RPBE//r²SCAN+rVV10 gives the reaction Al* + F* + SiBr4(g) → AlBr* + SiFBr3(g) at a top Al atom (originally bonded to 5 F) on α-AlF3(01-12), five-coordinated site (1.92 nm² cell) (remark: not checked against measurements; a state may be metastable) a reaction energy of the ligand's uptake of 0.78 eV. rev-vdW-DF2//r²SCAN+rVV10 predicts that the reaction AlBr* + F* + SiBr4(g) → AlBr2* + SiFBr3(g) at a top Al atom (originally bonded to 2 O and 2 F) on amorphous Al2O3 (7.2 F nm⁻²) (1.11 nm² cell) (remark: not checked against measurements; a state may be metastable; one patch of a glass that a learned potential made; the surface is metastable, as it has a lower form) has a reaction energy of the ligand's uptake of -0.14 eV.